r2SCAN run on B-V2O5, at 300 kelvin finished: lattice thermal conductivity = 6.9 W/(m K), isotopically pure lattice thermal conductivity = 6.9 W/(m K), lattice thermal conductivity in 100 nm grains = 5.4 W/(m K), lattice thermal diffusivity = 2.4 mm²/s, isochoric heat capacity = 2.88 MJ/(m³ K), heat capacity weighted anharmonic linewidth percent of frequency = 2.2 [lab value: V2O5 (Pmmn): thermal conductivity = 4.4 W/(m K) (298 K)]
r2SCAN+rVV10 run on CsLuCdTe3 (space group Cmcm, #63), at 300 kelvin finished: lattice thermal conductivity = 1.1 W/(m K), isotopically pure lattice thermal conductivity = 1.1 W/(m K), lattice thermal conductivity in 100 nm grains = 0.88 W/(m K), lattice thermal diffusivity = 0.98 mm²/s, isochoric heat capacity = 1.13 MJ/(m³ K), heat capacity weighted anharmonic linewidth percent of frequency = 2.0
r2SCAN+rVV10 run on Tl2MnGeTe4 (space group I-42m, #121), at 300 kelvin finished: lattice thermal conductivity = 0.37 W/(m K), isotopically pure lattice thermal conductivity = 0.37 W/(m K), lattice thermal conductivity in 100 nm grains = 0.33 W/(m K), lattice thermal diffusivity = 0.28 mm²/s, isochoric heat capacity = 1.30 MJ/(m³ K), heat capacity weighted anharmonic linewidth percent of frequency = 7.9
r2SCAN run on Ba2GeO4 (space group Pnma), at 300 K finished: lattice thermal conductivity = 1.7 W/(m K), isotopically pure lattice thermal conductivity = 1.7 W/(m K), lattice thermal conductivity in 100 nm grains = 1.3 W/(m K), lattice thermal diffusivity = 0.97 mm²/s, isochoric heat capacity = 1.72 MJ/(m³ K), heat capacity weighted anharmonic linewidth percent of frequency = 3.7
r2SCAN run on AsPO5 (space group P212121), at 600 K finished: lattice thermal conductivity = 4.4 W/(m K), isotopically pure lattice thermal conductivity = 4.4 W/(m K), lattice thermal conductivity in 100 nm grains = 3.5 W/(m K), lattice thermal diffusivity = 1.4 mm²/s, isochoric heat capacity = 3.14 MJ/(m³ K), heat capacity weighted anharmonic linewidth percent of frequency = 2.2
r2SCAN+rVV10 run on LaI3 (space group Cmcm, #63), at 300 kelvin finished: lattice thermal conductivity (a) = 2.0 W/(m K), lattice thermal conductivity (b) = 0.49 W/(m K), lattice thermal conductivity (c) = 1.6 W/(m K)
r2SCAN+rVV10 run on Cu2HgSnSe4 (space group Pmn21, #31), at 300 kelvin finished: lattice thermal conductivity = 1.7 W/(m K), isotopically pure lattice thermal conductivity = 1.7 W/(m K), lattice thermal conductivity in 100 nm grains = 1.0 W/(m K), lattice thermal diffusivity = 1.0 mm²/s, isochoric heat capacity = 1.64 MJ/(m³ K), heat capacity weighted anharmonic linewidth percent of frequency = 4.8
r2SCAN run on CaSnB2S6 (space group R-3), at 600 K finished: lattice thermal conductivity = 1.3 W/(m K), isotopically pure lattice thermal conductivity = 1.3 W/(m K), lattice thermal conductivity in 100 nm grains = 1.1 W/(m K), lattice thermal diffusivity = 0.70 mm²/s, isochoric heat capacity = 1.83 MJ/(m³ K), heat capacity weighted anharmonic linewidth percent of frequency = 5.9
r2SCAN run on diopside-type CaMgGe2O6, at 600 kelvin finished: lattice thermal conductivity (a) = 2.8 W/(m K), lattice thermal conductivity (b) = 2.5 W/(m K), lattice thermal conductivity (c) = 3.8 W/(m K)
r2SCAN+U run on NiGa2TeO6 (space group C2/c, #15), at 600 kelvin finished: lattice thermal conductivity (a) = 3.3 W/(m K), lattice thermal conductivity (b) = 3.2 W/(m K), lattice thermal conductivity (c) = 5.0 W/(m K)
r2SCAN run on Hf5Te4 (space group I4/m, #87), at 600 kelvin (remark: metallic, and in good metals electrons carry most of the heat; by PBEsol, their part is 12 W/(m K) at 300 K; the lattice part leaves out scattering by electrons, so may be too high) finished: lattice thermal conductivity = 1.8 W/(m K), isotopically pure lattice thermal conductivity = 1.8 W/(m K), lattice thermal conductivity in 100 nm grains = 1.4 W/(m K), lattice thermal diffusivity = 1.0 mm²/s, isochoric heat capacity = 1.70 MJ/(m³ K), heat capacity weighted anharmonic linewidth percent of frequency = 1.8
r2SCAN run on alpha-B (space group R-3m, #166), at 600 kelvin finished: lattice thermal conductivity = 43 W/(m K), isotopically pure lattice thermal conductivity = 47 W/(m K), lattice thermal conductivity in 100 nm grains = 24 W/(m K), lattice thermal diffusivity = 9.6 mm²/s, isochoric heat capacity = 4.48 MJ/(m³ K), heat capacity weighted anharmonic linewidth percent of frequency = 0.61